Computed values

| Compound | Symmetry | Theory | m<sub>e</sub>* [m0] |
|---|---|---|---|
| CsRb<sub>5</sub>OTe<sub>2</sub> | Cm, No. 8 | GGA-PBEsol | 0.26 |